Computed values

[Ce(C2O4)(H2O)7]⁺(aq) (capped square antiprismatic, doublet, ligand bound by 2 carboxyl O; ligand, in any protonation state: oxalate) was studied in ωB97M-V/SMD//B3LYP-D4 with no outer waters, where its smallest Wiberg bond index for carboxy O atoms bound to Ce equals 0.39, its greatest Wiberg BO of any Ce–O(carboxy) bond equals 0.42, its smallest WBI between Ce and a coordinated water molecule equals 0.27 and its Ce–H₂O Wiberg bond order (highest value) equals 0.28.